Calculated properties

With PET-OMat-S (machine-learned potential), we obtain for the Rb2Pd3Se4 (010) surface (Fddd) (11.3 Å film) a surface formation energy of 0.61 J/m2.
With DFT-PBE, we obtain for the layered hexagonal AlN (10-10) surface (11.5 Å film) a surface formation energy of 1.85 J/m2.
Calculations on the corundum-type In2O3 (0001) surface (9.7 Å film) with PBEsol+D3(BJ) (remark: doubtful: it includes the strain energy of another functional's geometry) yield a surface formation energy of 1.52 J/m2.
With rigid-ion Morse (force field), we obtain for the Mg2ZnO3 (010) surface (C2/m) (13.6 Å film) a surface formation energy of 1.99 J/m2.
Measurements on Ni (Fm-3m) find a mean surface energy of 1.82 J/m². Calculations on the fcc Ni (311) surface (9.5 Å film) with PET-OMat-S (machine-learned potential) yield a surface formation energy of 2.46 J/m2.
With SevenNet-l3i5 (machine-learned potential), we obtain for the (001) surface of reidite (ZrSiO4) (I41/a) (5.3 Å film) a surface formation energy of 0.88 J/m2.
With revPBE, we obtain for the AuCu3-type LaPb3 (111) surface (5.7 Å film) a surface formation energy of 0.48 J/m2.
Calculations on the RhCuAl2 (010) surface (C2/m) (7.1 Å film) with DFT-PBEsol yield a surface formation energy of 1.84 J/m2.
Calculations on the GaAlN2 (11-20) surface (R3m) (6.3 Å film) with DFT-r2SCAN yield a surface formation energy of 2.24 J/m2.
With DFT-PBEsol, we obtain for the (0001) surface of covellite CuS (P63/mmc) (13.7 Å film) (remark: doubtful: it includes the strain energy of another functional's geometry) a surface formation energy of 0.64 J/m2.
Calculations on the (11-20) surface of Ni2Al5 (R-3m) (5.6 Å film) with EAM (force field) yield a surface formation energy of 1.37 J/m2.
With CHGNet 0.3.0 (machine-learned potential), we obtain for the SrZn2As2 (11-20) surface (P-3m1) (8.5 Å film) a surface formation energy of 0.29 J/m2.
Calculations on the NaC (110) surface (I41/acd) (9.6 Å film) with PET-OMat-S (machine-learned potential) yield a surface formation energy of 0.43 J/m2.
With SevenNet-0 (machine-learned potential), we obtain for the wurtzite MgTe (10-10) surface (P63mc) (4.0 Å film) a surface formation energy of 0.24 J/m2.
Calculations on the (11-20) surface of InGaN2 (P3m1) (10.1 Å film) with DFT-PBEsol yield a surface formation energy of 1.37 J/m2.
With RPBE, we obtain for the fluorite-type CoSi2 (111) surface (15.3 Å film) (remark: doubtful: it includes the strain energy of another functional's geometry) a surface formation energy of 1.29 J/m2.
Calculations on the CoCuAl (110) surface (F-43m) (3.9 Å film) with EAM (force field) yield a surface formation energy of 1.19 J/m2.
With SevenNet-0 (machine-learned potential), we obtain for the (001) surface of MgCuO2 (I41/amd) (9.1 Å film) a surface formation energy of 0.33 J/m2.
Calculations on the (11-20) surface of TaSi2C2Sn (P3m1) (4.7 Å film) with PET-OMat-S (machine-learned potential) yield a surface formation energy of 1.68 J/m2.
With WC, we obtain for the chalcopyrite ZnSnAs2 (110) surface (10.3 Å film) (remark: doubtful: it includes the strain energy of another functional's geometry) a surface formation energy of 0.65 J/m2.
With MACE-MPA-0 (machine-learned potential), we obtain for the Pb4SnSe5 (100) surface (I4/mmm) (8.6 Å film) a surface formation energy of 0.21 J/m2.
Calculations on the Sr4As2O (100) surface (I4/mmm) (12.2 Å film) with DFT-r2SCAN (remark: doubtful: it includes the strain energy of another functional's geometry) yield a surface formation energy of 0.85 J/m2.
With DFT-PBE, we obtain for the (100) surface of LiZrSiP (P4/nmm) (7.1 Å film) (remark: doubtful: it includes the strain energy of another functional's geometry) a surface formation energy of 1.84 J/m2.
Calculations on the ThCr2Si2-type BaRu2As2 (101) surface (4.0 Å film) with DFT-r2SCAN (remark: doubtful: it includes the strain energy of another functional's geometry) yield a surface formation energy of 1.27 J/m2.